cubic NiS2(100) slab by DFT-r2SCAN => surface energy 0.53 J/m2
ScCuIn2 in I4/mmm by r2SCAN+rVV10 => net magnetic moment 0.00 μB/atom
YScO2(02-21) slab in R-3m by DFT-r2SCAN => surface energy 1.09 J/m2
Ca3Ga4O9 in Cmm2 by r2SCAN+rVV10, at 0 K, by one route => spontaneous polarisation 15.1 μC/cm²
Ta7Mo5 in Cmmm by DFT-r2SCAN => shear modulus 75 GPa, Young's modulus 203 GPa
AgClF in C2/c by DFT-HSE06 => calculated band gap 1.62 eV
defect chalcopyrite HgIn2Te4 in I-4, wavelength: 670, thickness: 2500, diameter: 30, bias: 5, gap: HSE06, bands: semilocal, electron mobility: 350, hole mobility: 50, permittivity: 12.3, shift: 0.4 by a photodiode's simulation (drift-diffusion from r2SCAN+rVV10 and HSE06, with an input set by hand) (remark: with an input set by hand) => photodiode bandwidth 9.58 GHz, quantum efficiency at 670 nm 100 %, bandwidth-efficiency product 9.57 GHz, saturation current density 975.9 A/cm²
TiCo4Al3(114) slab in I4/mmm by DFT-r2SCAN => surface energy 2.46 J/m2
Ti4AgIn in Cmmm by DFT-r2SCAN => resistivity at 300 K of a square wire 8 nm wide in r2SCAN, with any correction for spin-orbit coupling 57.7 μΩ cm, Drude lifetime of the electrons at 300 K in r2SCAN, with any correction for spin-orbit coupling 12.9 fs, phonon-limited resistivity at 77 K by Ziman's formula in r2SCAN, with any correction for spin-orbit coupling 4.40 μΩ cm, plasma energy in r2SCAN, with any correction for spin-orbit coupling 3.29 eV, rise of the phonon-limited resistivity with temperature at 300 K in r2SCAN, with any correction for spin-orbit coupling 0.377 % per K, ratio of the highest to the lowest resistivity by direction in r2SCAN, with any correction for spin-orbit coupling 1.04
AgZnInTe3 in Cm by DFT-r2SCAN => lowest frequency by r2SCAN among the optical phonons at the zone's centre and the waves that double the cell 25 cm⁻¹
Sm2Ir2Cu(112) slab in Immm by DFT-r2SCAN => work function 3.37 eV
BiSb2Se3 in P-3m1 by r2SCAN+rVV10 => bulk modulus 35 GPa
ZrPtGe in Pnma by HSEsol => density 11.95 g/cm³, energy above competing phases -204 meV/atom
beta-BaZr(PO4)2 by DFT-r2SCAN => density 3.83 g/cm³, energy above competing phases 7 meV/atom, cohesive energy 6.16 eV/atom
In2Te in R-3m, spin-orbit: if heavy by Eliashberg theory (on r2SCAN's linear response, with PBEsol's spin-orbit correction) => coherence length without defects in r2SCAN, with any correction for spin-orbit coupling 157 nm, spread of the superconducting gap over the Fermi surface in r2SCAN, with any correction for spin-orbit coupling 44 %, product of λ and the phonons' mean square energy in r2SCAN, with any correction for spin-orbit coupling 56 meV²
ZnBeTe2 in I-42d by DD-r2SCANH with spin-orbit coupling => excess of the least direct gap over the band gap by DD-r2SCANH 0.08 eV
stannite CuZn2GaSe4 in I-42m by AMSET without the carriers' screening of phonons (r2SCAN's bands fitted to HSE06's, with spin-orbit coupling) => share of polar phonons in the pure crystal's scattering of electrons at 600 K 95 %, ratio of the best axis's peak power factor with electrons at 600 K by AMSET to the worst axis's at that doping 1.0, peak power factor with electrons at 600 K by AMSET along the best axis 5.7 μW/(cm K²), conductivity with 10¹⁹ electrons per cm³ at 600 K by AMSET 253 S/cm, mobility with 10¹⁹ electrons per cm³ at 600 K by AMSET 158 cm²/(V s)
SrGa2As2 in P2/m by DFT-r2SCAN => static dielectric constant 17.4
fergusonite LuNbO4 in C2/c by DFT-r2SCAN => lattice thermal conductivity along a at 300 K by the Boltzmann equation in r2SCAN 5.43 W/(m K), lattice thermal conductivity along b at 300 K by the Boltzmann equation in r2SCAN 4.06 W/(m K), lattice thermal conductivity along c at 300 K by the Boltzmann equation in r2SCAN 5.26 W/(m K), free path beyond which half of the heat is carried at 300 K by the Boltzmann equation in r2SCAN 19.5 nm, mean lattice thermal conductivity with one isotope of each element at 300 K by the Boltzmann equation in r2SCAN 4.96 W/(m K), share of the heat-carrying phonons' scattering that is by four-phonon collisions at 300 K by the Boltzmann equation in r2SCAN 6.8 %
MnNi2 in I41/amd by DFT-r2SCAN => shear modulus 85 GPa, Young's modulus 219 GPa
Pd5Ge2 in C2/c by DFT-r2SCAN => net magnetic moment 0.00 μB/atom
Cd2SiTe4 in I-4 by HSE06 with spin-orbit coupling => band gap by HSE06 with spin-orbit coupling 1.45 eV, inversion energy by HSE06 (negative if inverted) 1.58 eV, topological band gap by HSE06 0.00 eV
Er4GeTe3 in Cmmm by DFT-r2SCAN => plasma energy in r2SCAN 3.57 eV, resistivity at 300 K of a square wire 8 nm wide in r2SCAN 48.9 μΩ cm, phonon-limited resistivity at 77 K by Ziman's formula in r2SCAN 6.65 μΩ cm, Drude lifetime of the electrons at 300 K in r2SCAN 11.7 fs, rise of the phonon-limited resistivity with temperature at 300 K in r2SCAN 0.346 % per K, ratio of the highest to the lowest resistivity by direction in r2SCAN 1.14
Cu3TaTe4 in P-43m by DFT-r2SCAN => lattice thermal conductivity in its best direction at 300 K by the Boltzmann equation in r2SCAN 4.37 W/(m K)